Computed values

## Mg8SeSTe6 in #6, +1% uniaxial strain along [010]
r2SCAN results
energy relative to the unstrained cell: 0.387 meV/atom
uniaxial stress, positive in tension: 0.396 GPa

## PbAg2SrCl6 in #148, +1.5% uniaxial strain along [1-100], other dimensions held
r2SCAN results
energy relative to the unstrained cell: 0.700 meV/atom
uniaxial stress, positive in tension: 0.510 GPa

## dihafnium sulfide (Hf2S) in #194, -0.75% biaxial strain in the (0001) plane
r2SCAN results
energy relative to the unstrained cell: 1.808 meV/atom
mean in-plane stress, positive in tension: -1.847 GPa

## PbSr3Se4 in #123, -1% biaxial strain in the (001) plane
SevenNet-0+D3(BJ) (machine-learned potential) results
energy relative to the unstrained cell: 2.124 meV/atom
mean in-plane stress, positive in tension: -1.179 GPa